When the cobalt platinum silicide CoPtSi4 [R-3m, rhombohedral] is calculated with DFT (r2SCAN), the CIELAB lightness L* is 66, the a* value is 0.00, the CIELAB yellow-blue coordinate b* is -1 and the metric chroma C*_ab is 1.
When Sr2HgO2At2 [C2/m] is calculated with r²SCAN+rVV10 shifted to the HSE06 gap, the optical absorption edge at 1 μm⁻¹ (direct transitions only) is 3.45 eV, the calculated absorption onset energy minus bandgap is 0.53 eV, the optical absorption edge at 10 μm⁻¹ (direct transitions only) is 4.17 eV, the α_dir(589 nm) is 0.00 per μm and the ideal solar cell efficiency for a 0.5 μm thick absorber with direct absorption only is 1.2 %.
We ran DFT (r2SCAN) on the yttrium magnesium silicide YMgSi2 [Pnma, orthorhombic] and found that its average net Bader charge per Y atom is 1.57 e, its average net Bader charge per Mg atom is 1.54 e and its average net Bader charge per Si atom is -1.55 e.
We ran r²SCAN+U on VWO4 [Pna21] and found that its magnetisation μ_0M is 0.55 T.
We ran DFT (r2SCAN) on double perovskite InO6OsSr2 and found that its bulk/shear modulus ratio is 2.33, its longitudinal elastic wave velocity (v_l) is 5.94 km s⁻¹, its shear wave velocity is 3.10 km s⁻¹, its average sound speed v_avg is 3.47 km s⁻¹, its Debye temperature θ_D is 438 K and its minimum lattice thermal conductivity is 1.2 W m⁻¹ K⁻¹.
We ran r²SCAN+rVV10 on the Y-Mg-Bi compound Y2MgBi [P4/mmm, tetragonal] and found that its resistivity–mean free path product along the worst axis is 99.6 ×10⁻¹⁶ Ω m².
When the Mg-Au-Ga compound Mg3AuGa3 [C2/m, monoclinic] is calculated with DFT (r2SCAN), the wavelength of the reflectance dip is 560 nm and the reflectance at the local minimum of the reflection spectrum is 64 %.
When Sr2AuGa [P21/m] is calculated with DFT (r2SCAN), the mean atoms-in-molecules (AIM) basin volume for Sr is 22.8 Å^3, the mean atoms-in-molecules (AIM) basin volume for Au is 39.8 Å^3 and the mean atoms-in-molecules (AIM) basin volume for Ga is 36.4 Å^3.
When the lithium nickel rhodium oxide Li2Ni3RhO8 [C2/m, monoclinic] is calculated with r²SCAN+U, the energy separation to the next valence band of the same spin is 0.36 eV.
We ran DFT (r2SCAN) on the hafnium palladium phosphide Hf2Pd8P [Immm, orthorhombic] and found that its DOS(E_F) (with SOC) is 0.25 per eV per atom.
We ran r²SCAN+rVV10 on the strontium lanthanum indium telluride Sr2LaInTe4 [P2/m, monoclinic] and found that its electron effective mass is 0.48 m0.
When the Zr-Mn-Ag compound Zr2MnAg [P4/mmm, tetragonal] is calculated with DFT (r2SCAN), the absorptive part of the interband relative permittivity at 0.5 eV is 33, the absorptive part of the interband relative permittivity at 0.75 eV is 29, the absorptive part of the interband relative permittivity at 1 eV is 25, the absorptive part of the interband relative permittivity at 1.25 eV is 25, the absorptive part of the interband relative permittivity at 1.5 eV is 29 and the absorptive part of the interband relative permittivity at 2 eV is 23.